| Crystal | Space group | Theory | Remark | Result | observed |
|---|---|---|---|---|---|
| ScGa3N4 | P63mc | HSE | - | theoretical smallest direct gap 3.65 eV; theoretical SOC-corrected band gap 3.65 eV; ρ 5.32 g/cm^3; ΔE vs. competing phases 117 meV per atom | - |
| Cu4Si5S8 | I-4 | HSE | - | theoretical smallest direct gap 3.06 eV; ρ 2.40 g/cm^3; ΔE vs. competing phases 65 meV per atom | - |
| Ni3O6Si | R3 | r2SCAN+U | - | theoretical smallest direct gap 1.19 eV | - |
| BiIrRuSe2Te | Pc | HSE | - | theoretical smallest direct gap 1.34 eV | - |
| Cs2GaLaTe4 | C2/m | HSE | - | theoretical smallest direct gap 1.81 eV | - |
| INbTe3 | C2/c | HSE | - | theoretical smallest direct gap 1.02 eV | - |
| AgAuSiSe3 | P21/c | HSE | - | theoretical smallest direct gap 2.03 eV | - |
| Tl2GaSn(AsO4)3 | P213 | HSE | - | theoretical smallest direct gap 4.15 eV | - |
| LiNbO3-type zinc tin trioxide | R3c | HSE | - | theoretical smallest direct gap 3.13 eV; theoretical SOC-corrected band gap 3.12 eV | band gap = 3.4 eV |
| hafnium(II) chloride | P6_3/mmc | HSE | - | theoretical smallest direct gap 2.29 eV | - |
| Cu2AuPSe4 | I-42m | HSE | - | theoretical smallest direct gap 0.74 eV | - |
| NdZr3F15 | R3m | HSE | 4f levels left out | theoretical smallest direct gap 8.38 eV; theoretical SOC-corrected band gap 8.31 eV | - |
| Na4Al2TaNbO10 | Pm | PBE0 | - | theoretical smallest direct gap 4.87 eV; ρ 4.43 g/cm^3 | - |
| BaNbO6Ta | P-3 | r2SCANh | - | theoretical smallest direct gap 5.37 eV; theoretical SOC-corrected band gap 5.14 eV; ρ 6.00 g/cm^3; ΔE vs. competing phases 13 meV per atom | - |
| In2MgN22P12 | C2/m | HSE | - | theoretical smallest direct gap 4.40 eV; ΔE vs. competing phases 7 meV per atom | - |
| LaP3S12SiSn3 | P1 | HSE | - | theoretical smallest direct gap 2.65 eV; theoretical SOC-corrected band gap 2.52 eV | - |